Within r²SCAN, KO₄SrV (space group No. 19) is found to have a ΔHf of -2.88 eV atom⁻¹.
Ba2HfS4 (space group I4/mmm) was studied in HSE, where its calculated minimum direct band gap equals 1.79 eV and its bandgap calculated with spin–orbit coupling (SOC) equals 1.63 eV.
Bi₂O₇Si₂ (space group No. 12) was studied in r²SCAN, where its volume per atom equals 13.9 Å^3/atom.
Cs₃Hg₇Pd₂ (space group No. 139) was studied in r²SCAN, where its density ρ equals 7.77 g/cm^3, its formation energy with respect to competing phases equals 12 meV atom⁻¹, its cohesive energy equals 1.42 eV atom⁻¹ and its DOS at EF equals 0.33 per eV per atom.
KAlO2 (space group Fd-3m) was studied in r²SCAN, where its K0 equals 100 GPa.
Al₈O₂₈PdSi₇ (space group No. 1) was studied in r²SCAN, where its ΔHf equals -2.88 eV atom⁻¹.
Within G0W0 with spin-orbit coupling, Ga2GeSe (space group I-42d) is found to have a calculated VBM–CBM gap of 1.15 eV.
The (110) surface of CaNiGe2 (space group Cmcm) was studied in RPBE, where its ΔE_ads of undissociated H₂S at the RPBE level equals -0.36 eV.